First-principles data

Formula; Space group; Theory; Result
C9H12BrN3O4S; P-1; r2SCAN+rVV10; "mean Bader effective charge Q_B of C 0.50 e; mean Bader effective charge Q_B of H 0.09 e; mean Bader effective charge Q_B of O -1.28 e; mean Bader effective charge Q_B of N -1.34 e; mean Bader effective charge Q_B of S 3.65 e; mean Bader effective charge Q_B of Br -0.05 e"
MgPtNpO6; P-31c; r²SCAN; "N_V (300 K) 2.6e+21 cm^-3; energy offset ΔE to the next same-spin valence band 0.00 eV; magnitude of the VBM offset between spin channels 0.06 eV"